Simulation summary

Task: estimate the AM05 result for NaLiO2 (space group Cm) (remark: doubtful: the cell and its end members may not have kept one structure).
Answer: energy of mixing from LiO and NaO in the C2/m structure 5.776 meV/atom